Mn4GeS8 (space group F222) by r2SCAN -> calculated energy gap 0.26 eV
Y8AgIn7O24 (space group P-1, no. 2), (01-1) surface plane by r2SCAN -> surface energy γ 1.12 J/m2
CsNb3O8 (space group Cmcm) by r2SCAN -> modulus of rigidity 16 GPa, elastic modulus (E) 44 GPa
π-SnS (space group P213) by r2SCAN+rVV10 -> calculated energy gap 1.64 eV; vs observed: SnS (cubic, P213): optical gap = 1.67 eV (film, direct, chemical bath deposited)
ScIn5GaAl5TeS17 (space group P1, no. 1) by HSE06 -> total magnetic moment per atom 0.00 μB/atom
TaAl2B4 (space group R-3m) by r2SCAN -> formation energy per atom -0.26 eV atom⁻¹
W3Re2C4 (space group P6_3/mmc, no. 194), (10-10) surface plane by the study of adsorption in HSE06+D4 (starting from r2SCAN's structures) -> H adsorption energy (HSE06+D4) -1.37 eV, Cl adsorption energy (HSE06+D4) -2.42 eV, difference in adsorption energies ΔE_ads(H) − ΔE_ads(Cl) from D4-corrected HSE06 1.04 eV
PbBiTe4 (space group P-3m1) by r2SCAN+rVV10 -> formation energy per atom -0.25 eV atom⁻¹